According to r2SCAN meta-GGA, the (101) orthorhombic La3Pd5Si surface (space group Imma) has a surface energy σ of 1.01 J m-2. At the GGA-PBEsol level, Li2MgPb (space group Fm-3m) shows a Wulff-shape surface energy Σγ_hkl A_hkl/ΣA_hkl of 0.644 J m-2, an ECS flatness of 1, an elongation of the Wulff polyhedron of 1, a Wulff crystal sphericity of 0.95 and an energy of formation of a 5 nm nanocrystal of -0.188 eV per atom. According to r2SCAN+rVV10, trigonal HfZr2Se6 (space group P-3m1) has a shear modulus of elasticity of 24 GPa and a modulus of elasticity of 59 GPa. At the r2SCAN meta-GGA level, the (011) surface of KGd(CO3)F2 (space group Fddd) shows an ionization energy of 5.46 eV. At the r2SCAN meta-GGA level, dolomite-type SrSn(BO3)2 shows an elongation of the Wulff polyhedron of 1, an ECS flatness of 1.06, an area fraction of the dominant facet family in the Wulff shape of 44 %, a Wulff-shape surface energy Σγ_hkl A_hkl/ΣA_hkl of 0.88 J m-2, an energy of formation of a 5 nm nanocrystal of -2.538 eV per atom and a Wulff crystal sphericity of 0.911. According to r2SCAN+rVV10, Ba2Sc2O5 (space group Pbam) has an average sound velocity vm of 3.59 km s⁻¹, a longitudinal sound velocity along the fastest direction of 6.18 km s⁻¹, a lowest elastic wave velocity along any direction of 2.41 km s⁻¹, a polycrystalline specific acoustic impedance ρv_L of 31.3 MRayl and a minimum lattice thermal conductivity at 300 K (Cahill model) of 0.97 W/(m K). According to r2SCAN meta-GGA, hexagonal Y27MgB53 (space group P-6m2) has a volume of 12.3 Å³ per atom. At the r2SCAN meta-GGA level, the (10-14) surface of HfTiN (space group P-3m1) shows a surface energy σ of 2.15 J m-2. At the r2SCAN meta-GGA level, orthorhombic Zr2TiN3 (space group Immm) shows a shear modulus of elasticity of 162 GPa and a modulus of elasticity of 405 GPa. At the r2SCAN meta-GGA level, tetragonal Nb3Tc2 (space group P4/mmm) shows a total magnetic moment per atom of 0.00 Bohr magnetons per atom. At the r2SCAN, with a core hole level, Na2SnBi (space group Pbcm) (element: Na) shows a mean Na 1s BE (with core hole) of 1072.34 eV and a maximum Na 1s BE difference between sites of 0.03 eV. According to r2SCAN+rVV10, triclinic Cu3Nb2O8 (space group P-1) has a theoretical density of 5.69 g/cc, an energy relative to the most stable decomposition products of 31 meV/atom and a cohesive energy of 5.67 eV per atom. According to r2SCAN meta-GGA, cubic ZrBe (space group Pm-3m) has a volume of 15.8 Å³ per atom. At the evGW0 from r2SCAN level, monoclinic Hg(C5H3N6)2·2H2O (space group P2_1/c) shows a lowest direct quasiparticle bandgap at the evGW₀ level of 6.00 eV. At the r2SCAN+rVV10 level, the (10-14) rhombohedral AgSnTe2 surface (space group R-3m) shows a vacuum work function of 4.77 eV. According to r2SCAN meta-GGA, tetragonal Sc4Mg3Cu (space group P4/mmm) has a formation energy per atom of -0.08 eV per atom. According to r2SCAN meta-GGA, orthorhombic AgNb14O36 (space group Immm) has a volume of 14.1 Å³ per atom. According to r2SCAN meta-GGA, D03 Ta3W has a bulk modulus K of 229 GPa. According to r2SCAN meta-GGA, tetragonal Hf7Zr8WO32 (space group I-42m) has a volume of 11.1 Å³ per atom. At the r2SCAN+rVV10 level, orthorhombic MgAg3Sn (space group Cmcm) shows a volume of 18.6 Å³ per atom. According to r2SCAN meta-GGA, an interstitial chlorine atom (Cl_{i}) in hexagonal Y5Si3 (space group P6_3/mcm) has a binding energy Eb of one inserted Cl atom of 3.50 eV, a V(host + one Cl atom) − V(host) of 8.2 Å³ and a net spin moment change of the simulation cell after inserting one chlorine atom of 0.00 μB. At the evGW0 from r2SCAN level, bixbyite In2O3 (space group Ia-3) shows a lowest direct quasiparticle bandgap at the evGW₀ level of 3.00 eV. Experimentally, it has a band gap of 2.8 eV (cubic). At the r2SCAN+rVV10 level, tetragonal PrBi2AuO4 (space group P4/mmm) shows a theoretical density of 9.77 g/cc and an energy relative to the most stable decomposition products of 78 meV/atom. At the r2SCAN meta-GGA level, hexagonal LaPd5 (space group P6/mmm) shows a shear modulus of elasticity of 47 GPa and a modulus of elasticity of 126 GPa.